Simulation summary

| Compound | System | Theory | Remark | O 1s XPS peak shift toward higher binding energy from the average position inside the amorphous InGaZnO4 before the defect is introduced [eV] | Initial-state O 1s CLS vs. the mean line of the defect-free a-InGaZnO4 interior [eV] | O 1s CLS, screening part (ref. mean line inside defect-free a-InGaZnO4) [eV] |
|---|---|---|---|---|---|---|
| amorphous SiO2 on amorphous InGaZnO4 | O atom (bonded to 2 In at 2.07 to 2.11 Å and 1 W at 2.22 Å; bonded to the added W; 6.0 Å into the amorphous InGaZnO4 from the other interface) at W on Ga's site with added H (charge +4; 6.8 Å into the amorphous InGaZnO4 from the interface) in a stack | PBEsol ΔSCF on HSE06 geometries | atoms' shifts narrowly missed their lab check; one small model of the interface; includes a wider rearrangement of the stack; an unsure alignment | 0.58 | 0.64 | -0.06 |